[DD-RSH-CAM] Al7 B1 N8 [#8], B-site Sb, ordered phase of the alloy (remark: this charge state isn't settled): r_min(Sb–N), charge state q = -4 = 2.13 Å, Sb dopant offset from the lattice site at q = -4 = 0.11 Å
[DFT-HSE06] α-Si3N4 [#159], Si-site Sb, 6c Wyckoff site, 4 N neighbors, mean distance 1.74 Å (remark: this charge state isn't settled): r_min(Sb–N), charge state q = +1 = 1.91 Å, Sb dopant offset from the lattice site at q = +1 = 0.09 Å, r_min(Sb–N), charge state q = -1 = 2.06 Å, Sb dopant offset from the lattice site at q = -1 = 1.69 Å, r_min(Sb–N), charge state q = -2 = 2.06 Å, Sb dopant offset from the lattice site at q = -2 = 1.75 Å